{"formula": "Ti3HfO", "sg": "Pm-3m", "xc": "GGA-PBEsol", "ΔEf [eV per atom]": -1.13}
{"formula": "Zr2N", "sg": "P-3m1", "xc": "r²SCAN", "ΔEf [eV per atom]": -1.34}